DFT results

Calculations on gaseous YCl3(PH3) (name: trichloro(phosphine)yttrium) with ωB97X-D3(BJ) yield a distance from the yttrium centre to a ligand chlorine atom of 2.452 angstrom, an Y–P interatomic distance of 2.850 angstrom, a Cl-Y-Cl bond angle of 120 °, a θ_min(Cl–Y–P) of 91 ° and a largest Cl–Y–P bond angle of 94 °.

With ωB97X-D3(BJ), we obtain for gaseous YCl2(SH)⁻ (doublet, anion of: dichloro(sulfanyl)yttrium) a distance from the yttrium centre to a ligand chlorine atom of 2.508 angstrom, an Y–S interatomic distance of 2.600 angstrom, a Cl-Y-Cl bond angle of 118 °, a θ_min(Cl–Y–S) of 110 ° and a largest Cl–Y–S bond angle of 114 °.

Calculations on gaseous YCl3(OMe2) (name: trichloro(dimethyl ether)yttrium) with ωB97X-D3(BJ) yield a distance from the yttrium centre to a ligand chlorine atom of 2.460 angstrom, an Y–O interatomic distance of 2.286 angstrom, a smallest Cl–Y–Cl valence angle of 117 °, a maximum bond angle θ(Cl-Y-Cl) of 121 °, a θ_min(Cl–Y–O) of 92 ° and a largest Cl–Y–O bond angle of 100 °.

Calculations on the formation of Y(SiH2Cl)Cl2 from YCl3 and SiH2 via gas-phase insertion with ωB97X-D3(BJ) yield a R_Y–Cl (reacting bond in reactant 1) of 2.43 angstrom, an Y-Cl Mayer BO (reacting bond, reactant 1) of 1.02 and an Y Hirshfeld charge (first reactant) of 0.87 e.

With PBE0-D3(BJ), we obtain for gaseous YCl2 a r(Y-Cl) between the central atom and the ligand of 2.416 angstrom, an intrinsic atomic orbital charge on the central Y of 0.84 e and a Bader partial charge on the Y centre of 1.48 e.

Calculations on gaseous YCl2(NCO)⁻ (doublet, anion of: dichloro(isocyanato)yttrium) with ωB97X-D3(BJ) yield a distance from the yttrium centre to a ligand chlorine atom of 2.508 angstrom, an Y–N interatomic distance of 2.214 angstrom, a Cl-Y-Cl bond angle of 115 °, a θ_min(Cl–Y–N) of 113 ° and a largest Cl–Y–N bond angle of 114 °.

With PBE0-D3(BJ), we obtain for gaseous YCl3(NH2Me) a r(Y-Cl) between the central atom and the ligand of 2.464 angstrom, a r(Y-N) between the central atom and the ligand of 2.404 angstrom, an intrinsic atomic orbital charge on the central Y of 1.21 e and a Bader partial charge on the Y centre of 2.14 e.

With PBE0-D3(BJ), we obtain for gaseous YCl2(OtBu) a r(Y-Cl) between the central atom and the ligand of 2.467 angstrom, a r(Y-O) between the central atom and the ligand of 1.965 angstrom, an intrinsic atomic orbital charge on the central Y of 1.34 e and a Bader partial charge on the Y centre of 2.18 e.